Simulation summary

A vacancy of C next to a vacancy of Si in 4H-SiC (P63mc) (4H polytype, charge +1, spin 3/2, on the hexagonal site of C and the hexagonal site of Si, about C3v symmetry, nucleus: Si with 4 C at 1.85 to 1.89 Å, 1.85 Å from the atom with the most spin, mean of 3 alike) was studied in r2SCAN on HSE06 geometries (remark: a state with opposed spins is lower; not HSE06's ground state), where its site spin magnetisation (Voronoi-cell integration) equals 0.004 electrons.
C on Si's site next to a vacancy of N in beta-Si3N4 (P63/m) (charge 0, spin 1/2, on the N site with 3 Si at a mean 1.73 Å, about Cs symmetry, nucleus: Si with 3 N at 1.75 to 1.77 Å, 3.28 Å from the atom with the most spin) was studied in r2SCAN on HSE06 geometries, where its site spin magnetisation (Voronoi-cell integration) equals 0.011 electrons.
A pair made of Sn on a lattice site and H at an interstitial site (Sn_Si–H_i) in diamond cubic elemental silicon (charge 0, spin 1/2, about C3v symmetry, nucleus: Si with 1 H at 1.56 Å, 3 Si at 2.34 to 2.35 Å and 1 Sn at 2.83 Å, 2.83 Å from the atom with the most spin) was studied in PBEsol on HSE06 geometries (remark: this charge is never the stable one; sensitive to the k-mesh), where its site spin magnetisation (Voronoi-cell integration) equals 0.055 electrons.
Within PBEsol on HSE06 geometries, interstitial Ru in monoclinic HfO2 (P21/c) (charge +2, spin 1, about Ci symmetry, nucleus: Hf with 7 O at 2.04 to 2.21 Å, 2.97 Å from the atom with the most spin, mean of 2 alike) (remark: the ground state is unsure) is found to have a site spin magnetisation (Voronoi-cell integration) of 0.000 electrons.